Compound  System  Functional  Remark  Core-level Al 2p3/2 binding-energy shift (relative to the substrate's own line) [eV]
bare a-Al2O3 surface  surface Al atom (bonded to 5 O; 3.0 Å below the adsorbate-free surface's top heavy atom) beside reacted InMe3 (split into C2H6In (on O) and CH3 (on Al)), θ = 0.90 nm⁻²  HSE06 ΔSCF on r²SCAN+rVV10 geometries  its lab check passed, but had no case like this; one small patch, and a learned potential made the glass; other products may be lower  0.04